First-principles data

Crystal, Space group, Case, Functional, Work function [eV]
L10 PdAu (110) surface, P4/mmm, 8.0 Å slab, PBE, 5.32